| Formula | Case | Method | Remark | Result |
|---|---|---|---|---|
| a-In-Ga-O (In:Ga = 1:2) containing an O_i defect | at a site where it rests at charge 0 as a peroxide ion, with O bonded to Ga at 1.95 Å, In at 2.31 Å, In at 2.54 Å, and O bonded to In at 2.19 Å, In at 2.22 Å, In at 2.49 Å | HSE06 (relaxed in HSE06) | a learned potential made the glass; not checked against measurements, and a related check on crystals missed; one site in one model | transition level ε(0/-1) measured down from the CBM 1.51 eV; transition level ε(-1/-2) measured down from the CBM 1.38 eV; transition level ε(0/-2) measured from the VBM 1.49 eV; transition level ε(0/-1) measured from the VBM 1.43 eV; transition level ε(-1/-2) measured from the VBM 1.55 eV |
| an O vacancy in amorphous InGaZnO4 | mean over 8 sites with 1 In + 1 Ga + 1 Zn around the O site | HSE06 | a learned potential made the glass; not checked against measurements; the RPA puts such levels lower in energy; some of its traps are shallow in r2SCAN, and may ionise in a larger cell | transition level ε(+2/0) measured down from the CBM -0.13 eV; +2/0 thermodynamic charge-state transition level below the conduction band minimum, one site for both charges -0.05 eV |
| N_O in amorphous In-Ga-Zn-O (In:Ga:Zn = 3:1:1) | at an O position whose bonds to In were 2.10, 2.18, 2.23 and 2.40 Å long before the defect was created | r2SCAN | a learned potential made the glass; not checked against measurements, and a related check on crystals missed; a single hole may be bound too weakly; one site in one model | transition level ε(+1/0) measured down from the CBM 1.13 eV; transition level ε(0/-1) measured down from the CBM 0.68 eV; transition level ε(+1/0) measured from the VBM 0.09 eV; transition level ε(0/-1) measured from the VBM 0.55 eV |
| Cl_O in amorphous In-Ga-Zn-O (In:Ga:Zn = 1:2:1) | at an O site originally bonded to Ga at 1.84 Å, Zn at 1.88 Å, Ga at 1.88 Å | DD-PBE0 | a learned potential made the glass; not checked against measurements; one site in one model; may include the glass's own relaxation; the ion has left its site, so it's more like an interstitial near a neutral vacancy; includes a lasting rearrangement of the glass | transition level ε(+1/-1) measured down from the CBM -0.49 eV |
| oxygen vacancy (V_O) in amorphous indium gallium zinc oxide with In:Ga:Zn = 4:1:1 | simulation cell of 174 atoms, sample ID 6 | HSE06 (relaxed in HSE06) | a learned potential made the glass; not checked against measurements; the RPA puts such levels lower in energy | (+2/0) charge transition level below the conduction band minimum, between the most stable site of each charge state -0.28 eV |
| N on O's site in amorphous In-Ga-Zn oxide (In:Ga:Zn = 1:1:4) | at an O site originally bonded to Ga at 1.82 Å, Zn at 1.90 Å, Zn at 1.94 Å | DD-PBE0 | a learned potential made the glass; not checked against measurements, and a related check on crystals missed; one site in one model | transition level ε(+1/-1) measured down from the CBM 1.08 eV; transition level ε(+1/-1) measured from the VBM 2.21 eV |
| substitutional fluorine impurity (F_O) in an amorphous oxide of In and Ga in the atomic ratio 2:1 | O site with d(O–Ga) = 1.81 Å and d(O–In) = 2.14, 2.28 Å in the defect-free cell | HISS | a learned potential made the glass; not checked against measurements; one site in one model | transition level ε(+1/-1) measured down from the CBM -1.12 eV |
| N_O in amorphous In-Ga-Zn-O (In:Ga:Zn = 2:1:2) | O site with d(O–Zn) = 1.97 Å and d(O–In) = 2.04, 2.09 Å in the defect-free cell | HSE06 (relaxed in HSE06) | a learned potential made the glass; not checked against measurements, and a related check on crystals missed; one site in one model | transition level ε(+1/0) measured down from the CBM 0.79 eV; transition level ε(0/-1) measured down from the CBM 0.10 eV; transition level ε(+1/-1) measured from the VBM 2.00 eV; transition level ε(+1/0) measured from the VBM 1.65 eV; transition level ε(0/-1) measured from the VBM 2.34 eV |
| substitutional nitrogen impurity (N_O) in an amorphous oxide of In and Zn in the atomic ratio 5:1 | in place of an O atom that had three In nearest neighbors at 2.06, 2.13 and 2.24 Å | DD-PBE0 | a learned potential made the glass; not checked against measurements, and a related check on crystals missed; a single hole may be bound too weakly; one site in one model | transition level ε(0/-1) measured down from the CBM 0.13 eV; transition level ε(0/-1) measured from the VBM 2.39 eV |
| N_O in amorphous In-Ga-Zn-O (In:Ga:Zn = 3:2:1) | nearest neighbors of the original O atom: Ga (1.89 Å), Zn (1.94 Å), In (2.18 Å), In (2.49 Å) | DD-PBE0 | a learned potential made the glass; not checked against measurements, and a related check on crystals missed; one site in one model | transition level ε(+1/-1) measured down from the CBM 1.33 eV; transition level ε(+1/-1) measured from the VBM 2.03 eV |
| interstitial O in amorphous Ga-Zn oxide (Ga:Zn = 5:1) | at a site where it rests at charge 0 as a peroxide ion, with O bonded to Ga at 2.00 Å, Zn at 2.32 Å, and O bonded to Ga at 1.89 Å, Ga at 1.93 Å | r2SCAN | a learned potential made the glass; not checked against measurements, and a related check on crystals missed; the RPA puts such levels lower in energy; one site in one model | transition level ε(0/-2) measured down from the CBM 1.43 eV |
| F_O in amorphous In-Ga-Zn-O (In:Ga:Zn = 10:1:1) | O site with d(O–Ga) = 1.87 Å and d(O–In) = 2.19, 2.31 Å in the defect-free cell | r2SCAN | a learned potential made the glass; not checked against measurements; one site in one model; in a larger cell the conduction band may take its electrons; includes a lasting rearrangement of the glass | transition level ε(+1/-1) measured down from the CBM -1.54 eV |
| O at an interstitial site in amorphous In-Ga-Zn oxide (In:Ga:Zn = 2:3:1 at. ratio) | peroxo site, q = 0 geometry: d(O–Ga) = 1.94 Å, d(O–In) = 2.12 Å, d(O′–Ga) = 2.00 Å, d(O′–In) = 2.61 Å | r2SCAN | a learned potential made the glass; not checked against measurements, and a related check on crystals missed; a single hole may be bound too weakly; one site in one model; includes a lasting rearrangement of the glass | transition level ε(0/-1) measured down from the CBM 1.38 eV; transition level ε(-1/-2) measured down from the CBM 1.29 eV; transition level ε(0/-1) measured from the VBM 0.10 eV; transition level ε(-1/-2) measured from the VBM 0.20 eV |
| H at an interstitial site in amorphous In-Ga-Zn oxide (In:Ga:Zn = 5:1:6 at. ratio) | simulation cell of 162 atoms, sample ID 1 | HSE06 (relaxed in HSE06) | a learned potential made the glass; not checked against measurements; the RPA puts such levels lower in energy | +1/-1 charge-state transition level measured downward from the CBM (each charge at its preferred site, non-hydride configurations excluded at -1) -1.13 eV |
| substitutional chlorine impurity (Cl_O) in an amorphous oxide of Ga and Zn in the atomic ratio 1:5 | O site, d(Ga–O) = 1.82, 1.84 Å and d(Zn–O) = 1.98 Å in the defect-free cell | HISS | a learned potential made the glass; not checked against measurements; one site in one model; the ion has left its site, so it's more like an interstitial near a neutral vacancy | transition level ε(+1/-1) measured down from the CBM 0.53 eV |
| interstitial O2 molecule in amorphous In-Ga-Zn oxide (In:Ga:Zn = 2:1:3) | site next to a void, relaxing at q = 0 to triplet O2 with no O–metal bonds | HISS | a learned potential made the glass; not checked against measurements, and a related check on crystals missed; one site in one model | transition level ε(0/-2) measured down from the CBM 0.86 eV; transition level ε(0/-1) measured down from the CBM 0.69 eV; transition level ε(-1/-2) measured down from the CBM 1.04 eV |